Computed values

Within DFT (r2SCAN), LiRu5Hf4 in P4/mmm, no. 123 is found to have an enthalpy of formation of -0.6 eV atom⁻¹.